Computed values

EOM-CCSD gives Rb4OI2 (I4/mmm) a mean F-center absorption energy (EOM-CCSD) of 1.97 eV, a photon energy hν of the lowest F-centre band component (EOM-CCSD) of 1.90 eV and an EOM-CCSD splitting of the F-centre absorption band of 0.21 eV.
EOM-CCSD gives lime (calcium oxide) a mean F-center absorption energy (EOM-CCSD) of 4.50 eV, a photon energy hν of the lowest F-centre band component (EOM-CCSD) of 4.50 eV and an EOM-CCSD splitting of the F-centre absorption band of 0.00 eV.
EOM-CCSD gives matlockite-type BaBrF (P4/nmm) a mean F-center absorption energy (EOM-CCSD) of 3.02 eV, a photon energy hν of the lowest F-centre band component (EOM-CCSD) of 2.88 eV and an EOM-CCSD splitting of the F-centre absorption band of 0.40 eV.
EOM-CCSD predicts that K2Rb2OI2 (I4/mmm) has a mean F-center absorption energy (EOM-CCSD) of 2.12 eV, a photon energy hν of the lowest F-centre band component (EOM-CCSD) of 2.075 eV and an EOM-CCSD splitting of the F-centre absorption band of 0.13 eV.
EOM-CCSD gives Ca4Al6O12Te (I-43m) a mean F-center absorption energy (EOM-CCSD) of 2.62 eV, a photon energy hν of the lowest F-centre band component (EOM-CCSD) of 2.62 eV and an EOM-CCSD splitting of the F-centre absorption band of 0.00 eV.
EOM-CCSD predicts that MgO (magnesium oxide) (Fm-3m) has a mean F-center absorption energy (EOM-CCSD) of 5.72 eV, a photon energy hν of the lowest F-centre band component (EOM-CCSD) of 5.72 eV and an EOM-CCSD splitting of the F-centre absorption band of 0.00 eV.